a mean-field microkinetic model on optB88-vdW//rev-vdW-DF2 (worse than guessing on published processes) predicts that thermal ALD of Ru on Ru(0001) from Ru3(CO)12, then O2, then NH3 (doses: 10 Pa for 2 s then 100 Pa for 10 s then 100 Pa for 10 s, with 5 s purges) (remark: this model missed its lab check; the model has no sink for the precursor's carbon, so any that stays limits growth) has a bottom of the ALD process temperature window, scan of 50–400 °C of 75 °C. a mean-field microkinetic model on RPBE//rev-vdW-DF2 (worse than guessing on published processes) predicts that thermal atomic layer deposition of Rh on Rh(111) using [RhCl(PF3)2]2, O3 and H2, pulsed in that order (doses: 10 Pa for 2 s then 100 Pa for 10 s then 100 Pa for 10 s, with 5 s purges) (remark: this model missed its lab check) has a bottom of the ALD process temperature window, scan of 50–400 °C of 75 °C and a maximum ALD window temperature in a 50–400 °C scan of 325 °C.